Calculated properties

Crystal  Space group  Theory  Result
tetragonal LiAlSnS4  No. 82  DFT-PBEsol  elastic stiffness constant C33 43.58 GPa; elastic stiffness constant C44 26.45 GPa; polycrystalline Poisson's ratio ν (Hill average) 0.264; longitudinal acoustic velocity (polycrystalline average) 4.035 km s⁻¹; vt (polycrystal) 2.284 km s⁻¹; Debye characteristic temperature from elastic data 266.9 K
tetragonal BaZn2PtAu  No. 107  DFT-PBEsol  elastic stiffness constant C33 104.9 GPa; elastic stiffness constant C44 26.59 GPa; direction-averaged Drude plasma frequency 5.160 eV; intraband plasma frequency ωp (E ∥ ab) 5.250 eV; unscreened plasma frequency along c 4.974 eV; product of resistivity and electron mean free path, averaged over directions 13.86 10⁻¹⁶ Ω m²
trigonal Lu3As2S  No. 164  DFT-HSE06  elastic stiffness constant C33 147.8 GPa; elastic stiffness constant C44 76.77 GPa; polycrystalline Poisson's ratio ν (Hill average) 0.217; longitudinal acoustic velocity (polycrystalline average) 4.378 km s⁻¹; vt (polycrystal) 2.633 km s⁻¹; Debye characteristic temperature from elastic data 309.6 K
rhombohedral TaNbW2C3  No. 160  DFT-PBEsol  elastic stiffness constant C33 516.1 GPa; elastic stiffness constant C44 134.0 GPa; polycrystalline Poisson's ratio ν (Hill average) 0.289; longitudinal acoustic velocity (polycrystalline average) 6.130 km s⁻¹; vt (polycrystal) 3.339 km s⁻¹; Debye characteristic temperature from elastic data 489.6 K
tetragonal Zr3Ti2Zn  No. 123  HISS  elastic stiffness constant C33 131.2 GPa; elastic stiffness constant C44 87.90 GPa; polycrystalline Poisson's ratio ν (Hill average) 0.325; longitudinal acoustic velocity (polycrystalline average) 5.230 km s⁻¹; vt (polycrystal) 2.666 km s⁻¹; Debye characteristic temperature from elastic data 327.6 K
MgLaZn2Ga  I-4m2  DFT-PBEsol  elastic stiffness constant C33 100.7 GPa; elastic stiffness constant C44 49.31 GPa; direction-averaged Drude plasma frequency 4.345 eV; intraband plasma frequency ωp (E ∥ ab) 4.297 eV; unscreened plasma frequency along c 4.439 eV; product of resistivity and electron mean free path, averaged over directions 14.72 10⁻¹⁶ Ω m²
tetragonal NbMoN  No. 129  DFT-HSE06  elastic stiffness constant C33 572.8 GPa; elastic stiffness constant C44 146.8 GPa; polycrystalline Poisson's ratio ν (Hill average) 0.256; longitudinal acoustic velocity (polycrystalline average) 7.888 km s⁻¹; vt (polycrystal) 4.519 km s⁻¹; Debye characteristic temperature from elastic data 649.6 K
tetragonal Nb4Cr  No. 87  DFT-PBEsol  elastic stiffness constant C33 272.5 GPa; elastic stiffness constant C44 10.26 GPa; polycrystalline Poisson's ratio ν (Hill average) 0.441; longitudinal acoustic velocity (polycrystalline average) 5.085 km s⁻¹; vt (polycrystal) 1.650 km s⁻¹; Debye characteristic temperature from elastic data 220.6 K
tetragonal Ru2CoAl3  No. 123  DFT-PBEsol  elastic stiffness constant C33 339.4 GPa; elastic stiffness constant C44 133.1 GPa; polycrystalline Poisson's ratio ν (Hill average) 0.266; longitudinal acoustic velocity (polycrystalline average) 6.952 km s⁻¹; vt (polycrystal) 3.927 km s⁻¹; Debye characteristic temperature from elastic data 558.8 K
trigonal ScLaAl2Si2  No. 164  DFT-PBEsol  elastic stiffness constant C33 101.1 GPa; elastic stiffness constant C44 69.67 GPa; direction-averaged Drude plasma frequency 2.831 eV; unscreened plasma frequency along c 2.469 eV; product of resistivity and electron mean free path, averaged over directions 29.59 10⁻¹⁶ Ω m²; bulk resistivity × MFP, basal plane 27.02 10⁻¹⁶ Ω m²
hexagonal SrNi2Al3  No. 191  DFT-PBEsol  elastic stiffness constant C33 150.8 GPa; elastic stiffness constant C44 61.81 GPa; polycrystalline Poisson's ratio ν (Hill average) 0.283; longitudinal acoustic velocity (polycrystalline average) 5.778 km s⁻¹; vt (polycrystal) 3.177 km s⁻¹; Debye characteristic temperature from elastic data 411.2 K
tetragonal LaW2Al4  No. 139  DFT-HSE06  elastic stiffness constant C33 345.5 GPa; elastic stiffness constant C44 65.80 GPa; polycrystalline Poisson's ratio ν (Hill average) 0.248; longitudinal acoustic velocity (polycrystalline average) 5.655 km s⁻¹; vt (polycrystal) 3.276 km s⁻¹; Debye characteristic temperature from elastic data 413.9 K
rhombohedral Zr2VW  No. 166  DFT-PBEsol  elastic stiffness constant C33 199.6 GPa; elastic stiffness constant C44 39.58 GPa; frequency of the highest optical mode at Γ in the computed cell 205.7 1/cm; max. atomic spin moment ms 1.922 μB; polycrystalline Poisson's ratio ν (Hill average) 0.373; longitudinal acoustic velocity (polycrystalline average) 4.533 km s⁻¹
trigonal Ti3S4Te2  No. 164  rVV10  elastic stiffness constant C33 45.83 GPa; elastic stiffness constant C44 10.95 GPa; polycrystalline Poisson's ratio ν (Hill average) 0.261
rhombohedral SbGeSi6  No. 146  DFT-PBEsol  elastic stiffness constant C33 135.1 GPa; elastic stiffness constant C44 43.90 GPa; polycrystalline Poisson's ratio ν (Hill average) 0.298; longitudinal acoustic velocity (polycrystalline average) 5.513 km s⁻¹; vt (polycrystal) 2.955 km s⁻¹; Debye characteristic temperature from elastic data 363.7 K
tetragonal Zr4RhGe  No. 97  DFT-PBEsol  elastic stiffness constant C33 166.9 GPa; elastic stiffness constant C44 46.82 GPa; direction-averaged Drude plasma frequency 2.580 eV; unscreened plasma frequency along c 3.701 eV; product of resistivity and electron mean free path, averaged over directions 20.42 10⁻¹⁶ Ω m²; bulk resistivity × MFP, basal plane 34.17 10⁻¹⁶ Ω m²
trigonal Pb3S2Se  No. 164  DFT-r2SCAN  elastic stiffness constant C33 81.95 GPa; elastic stiffness constant C44 46.29 GPa; polycrystalline Poisson's ratio ν (Hill average) 0.264; longitudinal acoustic velocity (polycrystalline average) 3.563 km s⁻¹; vt (polycrystal) 2.017 km s⁻¹; Debye characteristic temperature from elastic data 221.1 K
trigonal Ti2TaMo3  No. 156  DFT-PBEsol  elastic stiffness constant C33 266.4 GPa; elastic stiffness constant C44 79.47 GPa; direction-averaged Drude plasma frequency 5.130 eV; intraband plasma frequency ωp (E ∥ ab) 4.968 eV; unscreened plasma frequency along c 5.440 eV; product of resistivity and electron mean free path, averaged over directions 7.945 10⁻¹⁶ Ω m²
IrPtCu  P4/nmm  DFT-HSE06  elastic stiffness constant C33 279.3 GPa; elastic stiffness constant C44 137.7 GPa; polycrystalline Poisson's ratio ν (Hill average) 0.280; longitudinal acoustic velocity (polycrystalline average) 4.687 km s⁻¹; vt (polycrystal) 2.590 km s⁻¹; Debye characteristic temperature from elastic data 359.1 K
tetragonal HfZr4Cu  No. 123  DFT-HSE06  elastic stiffness constant C33 143.3 GPa; elastic stiffness constant C44 65.39 GPa; polycrystalline Poisson's ratio ν (Hill average) 0.290; longitudinal acoustic velocity (polycrystalline average) 4.598 km s⁻¹; vt (polycrystal) 2.500 km s⁻¹; Debye characteristic temperature from elastic data 299.4 K
tetragonal BaAgAl3  No. 107  DFT-PBEsol  elastic stiffness constant C33 88.52 GPa; elastic stiffness constant C44 45.30 GPa; direction-averaged Drude plasma frequency 4.893 eV; intraband plasma frequency ωp (E ∥ ab) 5.192 eV; product of resistivity and electron mean free path, averaged over directions 14.04 10⁻¹⁶ Ω m²; bulk resistivity × MFP, basal plane 12.06 10⁻¹⁶ Ω m²
trigonal Ca3STe2  No. 164  DFT-r2SCAN  elastic stiffness constant C33 77.94 GPa; elastic stiffness constant C44 36.66 GPa; polycrystalline Poisson's ratio ν (Hill average) 0.229; longitudinal acoustic velocity (polycrystalline average) 4.713 km s⁻¹; vt (polycrystal) 2.793 km s⁻¹; Debye characteristic temperature from elastic data 299.0 K
tetragonal MgYLa2O  No. 123  DFT-PBEsol  elastic stiffness constant C33 117.2 GPa; elastic stiffness constant C44 39.61 GPa; direction-averaged Drude plasma frequency 4.242 eV; intraband plasma frequency ωp (E ∥ ab) 4.302 eV; unscreened plasma frequency along c 4.119 eV; product of resistivity and electron mean free path, averaged over directions 12.31 10⁻¹⁶ Ω m²
tetragonal BaGa3Si  No. 107  DFT-HSE06  elastic stiffness constant C33 108.3 GPa; elastic stiffness constant C44 53.72 GPa; polycrystalline Poisson's ratio ν (Hill average) 0.228; longitudinal acoustic velocity (polycrystalline average) 4.367 km s⁻¹; vt (polycrystal) 2.594 km s⁻¹; Debye characteristic temperature from elastic data 305.2 K